Computed values

DD-PBE0 on HSE06 geometries run on zircon-type HfSiO4, defect pair of boron at the silicon position and fluorine at the oxygen position, charge -1, spin 1/2, about Cs symmetry, nucleus: B with 3 O at 1.44 to 1.46 Å, part of the defect and with the most spin (remark: this charge is never the stable one; the sign means little, as η is near 1) finished: e²qQ/h for ¹¹B = -0.57 MHz
LAK on r²SCAN geometries run on amorphous In-Ga-Zn oxide (In:Ga:Zn = 1:4:1), Ga atom (bonded to 4 O; 3.84 Å from the defect) at an O vacancy holding two H (charge +2; as one H on metal and a hydroxyl; the missing O was bonded to 1 In, 1 Ga and 1 Zn; nearest metals Ga at 2.0 Å, In at 2.2 Å, Zn at 2.2 Å, Ga at 3.2 Å and Ga at 3.8 Å) (remark: such values missed their lab check; a learned potential made the glass) finished: C_Q (e²qQ/h) of ⁷¹Ga = 9.7 MHz
r²SCAN+rVV10 run on non-crystalline La2Si2O7, reaction Si-O + H2S → Si-SH + H-O of one molecule with one Si-O bond, at one 1.58 Å bond picked for a low product, with the attacked Si bonded to 4 O, and the leaving O to 1 Si and 2 La at angles of 103° and 147° to the bond, before the molecule comes (remark: a learned potential made the glass) finished: net atomic charge on the attacked Si (Bader) = 3.21 e, partial charge (Bader) on the leaving O = -1.54 e
HSE06 hybrid DFT run on orthorhombic HfO2 [Pca2_1], defect pair of scandium at the hafnium position and silicon at the hafnium position, charge 0, spin 1/2, about C1 symmetry, nucleus: O with 1 Si at 1.77 Å, 1 Sc at 2.57 Å and 1 Hf at 2.65 Å, with the most spin (remark: a lower, rearranged state exists; the electron may be partly the host's own) finished: ¹⁷O hyperfine coupling (Axx + Ayy + Azz)/3 = -50.9 MHz, ¹⁷O anisotropic HFCC A_aniso (A∥ = A_iso + 2A_aniso) = -121 MHz, oxygen-17 quadrupole coupling constant (QCC) = -12.2 MHz, asymmetry parameter η = 0.68, integrated spin magnetization in the atom's Voronoi volume = 0.785 electrons, l = 0 projected spin population in the atom's PAW sphere = 0.012 electrons
LAK on r²SCAN geometries run on amorphous In-Ga mixed oxide with a molar In-to-Ga ratio of 1:2, O atom (bonded to 1 In and 3 Ga; 2.68 Å from the defect) at interstitial H (charge -1; as a hydroxyl; nearest metals Ga at 2.4 Å, Ga at 2.4 Å, Ga at 2.5 Å, Ga at 2.7 Å and In at 2.9 Å) (remark: such values missed their lab check; a learned potential made the glass; metals trap two of the electrons, and in HSE06 such forms are almost never as stable as charge +1; includes a lasting rearrangement of the glass) finished: ¹⁷O QCC (C_Q) = -1.70 MHz
PBE0-D3(BJ)//ωB97X-D3(BJ) run on gas-phase ion-pair formation e⁻ + Si(NMe2)(OEt) → Si(OEt)⁻ + NMe2⁺ (rearranged) + e⁻ (remark: not checked against measurements) finished: Eth (thermochemical, 0 K) = 9.15 eV
ωB97X-D3(BJ) run on intermediate in the gas-phase ligand-exchange reaction HfI4 + Ga(CH3)3 → Hf(CH3)I3 + Ga(CH3)2I, singlet spin state, has both the bonds the reaction breaks and those it forms, lies off the path finished: entropy relative to the separated reactants at 298 K and 1 bar = -189.2 J/(mol K), Hf–Ga bond length (additional bond between the reactants) = 2.79 Å, MBO of the extra Hf–Ga bond between the two reactants = 0.19, Hf–C bond length (additional bond between the reactants) = 2.66 Å, MBO of the extra Hf–C bond between the two reactants = 0.34, Hirshfeld charge of the first reactant fragment = -0.10 e
PBEsol ΔSCF on HSE06 geometries run on amorphous Al2O3 on amorphous SiO2, Al atom (bonded to 3 O at 1.72 to 1.97 Å and 1 Al at 2.57 Å; 2.6 Å from the defect's centre; 0.7 Å into the amorphous Al2O3 from the interface) at an O vacancy with added H (charge -1; 1.4 Å into the amorphous Al2O3 from the interface) in a stack (remark: atoms' shifts narrowly missed their lab check; one small model of the interface; includes a wider rearrangement of the stack; the frozen core made Al's shifts 12% off in test molecules) finished: XPS binding-energy shift of Al 2p from the same atom's defect-free value = -1.21 eV, initial-state Al 2p binding energy shift relative to the same atom in the defect-free structure = -0.70 eV, Al 2p ΔBE, final-state part (with defect minus without, same atom) = -0.51 eV
r2SCAN meta-GGA run on hexagonal ZrB2 [P6/mmm], vacancy-mediated migration of cadmium, on the Zr sublattice, in a pair with one Zr vacancy finished: Bader atomic charge of cadmium in the transition-state configuration = 0.46 e, μ(Cd) at the transition state = 0 Bohr magnetons, defect relaxation volume in the saddle-point configuration = 4.1 Å^3, shortest Cd-B interatomic distance at the saddle point = 2.40 Å, shortest Cd-Zr interatomic distance at the saddle point = 2.72 Å
PW6B95-D3(BJ)//ωB97X-D3(BJ) run on the gas-phase protolysis Ti(CH3O)3Cl + CH3OH → Ti(CH3O)4 + HCl (remark: the same calculation in ωB97M-V missed its lab check on activation energies; the saddle lies below the separated products) finished: activation enthalpy at 298 K relative to the separated reactants on the singlet surface = 11.9 kJ mol⁻¹
r²SCAN+rVV10 run on one H2O molecule on free-standing graphene with a four-atom hole (one C and its three neighbours), in its physisorption well finished: center-of-mass distance from the midplane of the sheet = 2.62 Å, radial distance of the mass center from the surface normal through the defect center = 0.11 Å, angle between the line from the molecule's O to the mean of its H and the normal that points away from the sheet = 139 degrees, charge carried by the molecule according to Bader partitioning = -0.02 e, shortest interatomic distance between the molecule's hydrogen and the sheet's carbon = 2.65 Å, r_max(O–H) of the molecule = 0.966 Å
HSE06 hybrid DFT run on cubic Y2O3 [Ia-3], N on O's site next to Si on Y's site, in its lowest form at each charge (remark: the supercell may bias an open shell's anisotropy; not checked against measurements) finished: (dE_f/dε_∥)_min over orientations, (001) biaxial strain, tension positive, q = +1, EF = E_VBM = 74 meV/%, largest (most positive) strain derivative of the formation energy among defect orientations, (001) biaxial tension, charge state +1, Fermi level at the valence band maximum = 134 meV/%, lowest slope of formation energy vs. tensile strain among defect orientations, uniaxial stress along [110], charge +1, Fermi level at the valence band maximum = 9 meV/%, upper limit over orientations of the formation energy vs. tensile strain slope, uniaxial stress along [110], charge +1, Fermi energy at the valence band edge = 69 meV/%
r2SCAN meta-GGA run on oxygen interstitial near the heterointerface of an amorphous HfO2 film on amorphous In3GaZn2O8, 0.3 Å into the amorphous In3GaZn2O8 from interface 2, bonded to 1 Hf + 1 In + 1 O at charge 0, bonded to 2 Hf + 1 In at charge -2, Fermi level at the VBM of amorphous In3GaZn2O8, against O2 molecules (remark: one site in one model; not checked against measurements) finished: E_form(q = 0) = 0.69 eV
B3LYP-D4/C-PCM run on first intermediate in the aqueous cleavage of the Ge-Si bond of GeH2(OH)-SiH3 (a cluster model of SiGe) by F⁻ with NH4⁺, 3 further explicit waters, etchant at 1 mol/L, its parts already together, associative path; at this point: adduct finished: distance between the central Ge and the leaving Si = 2.385 Å, new-bond length d(Ge–F) = 2.389 Å, angle between the newly formed bond and the leaving-group bond = 77 °
r²SCAN on HSE06 geometries run on alpha-Al2O3 [R-3c], defect pair of germanium at the aluminum position and magnesium at the aluminum position, charge +1, spin 1/2, about C1 symmetry, nucleus: Mg with 6 O at 1.93 to 2.11 Å, part of the defect, 2.01 Å from the atom with the most spin (remark: HSE06, which gave the structure, may spread the hole too far; the isotropic part lacks core polarization) finished: ²⁵Mg isotropic hyperfine coupling constant = 2.18 MHz, axial component b of the ²⁵Mg hyperfine tensor (A∥ = A_iso + 2b) = -0.40 MHz
RPBE//rev-vdW-DF2 run on reaction cyclo[CH(SiI)CHCHCHCH]* → cyclo[CH(Si)CHCHCHCH]* + I* on Si-terminated ZrSi2(021) (axes c < a < b) finished: forward barrier Ea,fwd, referenced to the adsorbed reactant = 0.05 eV